Task: estimate the r2SCAN+U+rVV10 result for trigonal Rb$_{3}$Cd$_{2}$MnCl$_{9}$ (space group P-3m1).
Answer: formation energy -1.80 eV/atom

Q: What does r2SCAN give for rhombohedral Pd$_{6}$Bi (space group R-3m)?
A: The formation energy is -0.13 eV/atom.

Q: What does r2SCAN give for orthorhombic ZrCrGe$_{2}$ (space group Pbam)?
A: The formation energy is -0.48 eV/atom.

Task: estimate the r2SCAN result for cubic TmIn$_{3}$ (space group Pm-3m).
Answer: formation energy -0.48 eV/atom

Task: estimate the r2SCAN+rVV10 result for cubic Cs$_{2}$KScAt$_{6}$ (space group Fm-3m).
Answer: formation energy -1.37 eV/atom

Task: estimate the r2SCAN result for tetragonal CoPt$_{6}$In (space group P4/mmm).
Answer: formation energy -0.27 eV/atom

Task: estimate the r2SCAN+rVV10 result for triclinic C$_{18}$H$_{42}$N$_{4}$O$_{4}$ (space group P-1).
Answer: formation energy -0.33 eV/atom

Task: estimate the r2SCAN result for monoclinic La$_{4}$Ru$_{2}$Pt (space group Cc).
Answer: formation energy -0.53 eV/atom

Task: estimate the r2SCAN result for orthorhombic ScNi$_{4}$Si (space group Cmmm).
Answer: formation energy -0.58 eV/atom

Q: What does r2SCAN give for Ca4AgO5 (space group I4/m)?
A: The formation energy is -2.58 eV/atom.

Q: What does r2SCAN+rVV10 give for C7H3N2NaO6 (space group P3121)?
A: The formation energy is -0.41 eV/atom.

Task: estimate the r2SCAN result for orthorhombic Zr$_{2}$Rh (space group Cmcm).
Answer: formation energy -0.55 eV/atom